Computed values

According to r2SCAN, with independent particles, Ti$_{5}$FeOs$_{2}$O (P4/mmm) has a film's extinction coefficient k at 365 nm of 3.31 and a film's refractive index n at 365 nm of 3.32. According to r2SCAN+U with independent particles and HSE06's gap, at long wavelengths, MnFe$_{2}$TiO$_{6}$ (R3) (gap: HSE06, wavelength: 589, thickness: 30) has a long-wave refractive index by independent particles of 2.47 and a long-wave birefringence by independent particles of 0.095. According to Boltzmann equation in r2SCAN+rVV10, GeSiO$_{4}$ (Cmmm) (temperature: 300) has a mean lattice thermal conductivity at 300 K by the Boltzmann equation in r2SCAN of 55.25 W/(m K), a lattice thermal conductivity in r2SCAN with dispersion forces at 300 K in the worst direction of 42.9 W/(m K), a ratio of the best direction's lattice thermal conductivity to the worst's at 300 K by the Boltzmann equation in r2SCAN of 1.68, a mean width of the phonons, as a share of their frequency, at 300 K by the Boltzmann equation in r2SCAN of 0.70 % and a share of the lattice thermal conductivity that is tunnelling between modes at 300 K by the Boltzmann equation in r2SCAN of 1.00 %. According to derived from displacements and Berry phases for the dielectric response (r2SCAN+U), nickel metavanadate (NiV$_{2}$O$_{6}$) (P2$_{1}$/c) has a lowest polar vibration of 131 cm⁻¹. According to r2SCAN meta-GGA, lithium strontium phosphate (LiSrPO$_{4}$) (P31c) has a shear modulus of 41 GPa and a Young's modulus of 104 GPa. According to r2SCAN meta-GGA, Hf3Cu4Si2 (P-62m) has a volume of 14.9 Å³ per atom. At the GGA-PBEsol level, FeCo4Ni (P-6) shows a phonon-limited resistivity at 300 K along the best direction of 3.36 μΩ cm, a mean spin polarisation of a current that phonons alone scatter of 92 %, a size of the mean spin polarisation of a current that phonons alone scatter of 92 % and a largest spin polarisation along any direction of a current that phonons alone scatter of 94 %. At the r2SCAN, from the optical spectrum level, Cs$_{2}$Au$_{6}$Br (P-3) (wavelength: 633, thickness: 10) shows a plasma energy of the free electrons of 5.37 eV. At the r2SCAN meta-GGA level, a (10-10)-oriented Re$_{3}$Ni surface (P6$_{3}$/mmc) (nonmagnetic calculation) shows a work function of 4.90 eV. At the Boltzmann equation in the hybrid HSE06, with Sc's mass set to 175 level, delafossite copper scandium oxide (R-3m) (temperature: 300, mass of: Sc, mass: 175.0) shows a mean lattice thermal conductivity at 300 K by the Boltzmann equation in HSE06, with one element's mass changed of 27.03 W/(m K), a lattice thermal conductivity in its best direction at 300 K by the Boltzmann equation in HSE06, with one element's mass changed of 37.33 W/(m K), a lattice thermal conductivity in its worst direction at 300 K by the Boltzmann equation in HSE06, with one element's mass changed of 21.87 W/(m K), a ratio of the best direction's lattice thermal conductivity to the worst's at 300 K by the Boltzmann equation in HSE06, with one element's mass changed of 1.71, a mean lattice thermal conductivity with one isotope of each element at 300 K by the Boltzmann equation in HSE06, with one element's mass changed of 27.27 W/(m K) and a mean width of the phonons, as a share of their frequency, at 300 K by the Boltzmann equation in HSE06, with one element's mass changed of 1.39 %. At the r2SCAN+rVV10 level, Cs2SnH2F4 (I4/mmm) shows a volume of 20.2 Å³ per atom. At the r2SCAN meta-GGA level, Be$_{3}$MnS$_{4}$ (I-42m) shows a bulk modulus of 86 GPa.